{"compound": "In2 supported on trimethylsilylated α-cristobalite SiO2(101) with OSiMe3 and OH surface densities of 2.4 and 2.4 nm⁻², respectively", "system": "unreacted with the surface", "method": "GGA-PBEsol", "remark": "the same calculation in r2SCAN+rVV10 missed its lab check; may include a change of the surface itself; an atom lies within the surface; the flat form isn't level", "energy of the heaped or upright form less the flat-lying form [eV]": -0.01}
{"compound": "supported Sn3 cluster on the bare (10-10) facet of ZnO in the wurtzite (B4) structure", "system": "unreacted with the surface", "method": "GGA-PBEsol", "remark": "the same calculation in r2SCAN+rVV10 missed its lab check", "energy of the heaped or upright form less the flat-lying form [eV]": 1.44}